Ta₂WAl (P4/mmm), (110) surface, 4.7 Å thick film by r2SCAN => vacuum work function 4.94 eV
UAs (Fm-3m), (001) surface, 14.2 Å film by PBEsol => vacuum work function 3.62 eV
LiScPdSn (F4̄3m), (110) surface, 6.8 Å thick film by LDA => vacuum work function 2.68 eV
TiRuCoAl (F4̄3m), (110) surface, 6.3 Å thick film by LDA => vacuum work function 4.75 eV
NpSi (Cmcm), (001) surface, 17.0 Å thick film by HSE06 => vacuum work function 3.97 eV
Pt₂PdIn₄, film with its surfaces parallel to the (101̄1) planes, slab thickness of about 7 Å, indexed in the ordered cell, In atoms nearest the surface replaced with Al by WC => vacuum work function 4.51 eV
Hf₄MoPd (P4/mmm), (110) surface, 9.4 Å thick film by HSE06 => vacuum work function 4.28 eV
MgLaSi2 (I41/amd), (110) surface, 4.5 Å film by r2SCAN+SOC => vacuum work function 3.50 eV